Computed values

orthorhombic SrCuO₂ [Cmmm, No. 65] | r2SCAN | mean density of states in a window of roughly ±0.2 eV centred on EF: 0.446 states/eV per atom
monoclinic Rb₂NbBr₂I₄ [C2/m, No. 12], uniaxially strained by +1.5% along [100], zero transverse strain | vdW-DF-cx | mean density of states in a window of roughly ±0.2 eV centred on EF: 1.004 states/eV per atom
monoclinic ZrPdGe₄ [P2/m, No. 10] | PET-OMat-S (machine-learned potential) | mean atomic volume: 19.1 Å3/atom
monoclinic CoPdFe₆Pt₂Ni₆ [Cm, No. 8] | PBEsol | net spin moment: 1.41 μB per atom
monoclinic Zr₈Ir₅RhNi₂ [Cm, No. 8] | PET-OMat-S (machine-learned potential) | mean atomic volume: 18.2 Å3/atom
Ga3SbSe2Te4 [Pm] | rev-vdW-DF2 | strong-absorption edge at α = 10 × 10⁴ cm⁻¹: 0.895 eV | optical reflectance for 589 nm light: 49.74 % | refractive index n (λ = 589 nm): 4.617 | refractive index n (λ = 193 nm): 1.288 | extinction coefficient at 193 nm: 2.055
trigonal Mn₂Fe₃Tl₄ [P3̄m1, No. 164], 12 GPa | rVV10 | net spin moment: 1.44 μB per atom
tetragonal MnNi₂Ga₃ [P4/mmm, No. 123], using the MnNi₂Al₃ cell parameters | r2SCAN | mean density of states in a window of roughly ±0.4 eV centred on EF: 0.438 states/eV per atom | Hill-averaged shear modulus GH: 51.07 GPa | Hill Young's modulus EH: 137.1 GPa | elastic tensor component C11: 175.4 GPa | elastic tensor component C12: 120.5 GPa | elastic tensor component C13: 136.1 GPa
trigonal TaW₂Se₄Te₂ [P3m1, No. 156] | LDA (remark: doubtful: it includes the strain energy of another functional's geometry) | E_f: -0.44 eV per atom
orthorhombic Sr₂Au₃Ag₄ [Fmmm, No. 69], using the Sr₂Pd₃Ag₄ cell parameters | HSE12 | mean density of states in a window of roughly ±0.2 eV centred on EF: 0.246 states/eV per atom
Sc2InGa2N5 [P-1] | r2SCAN | E_f: -0.89 eV per atom
hexagonal PtHg₅ [P6̄2m, No. 189] | HSE06 | theoretical energy band gap: 0.00 eV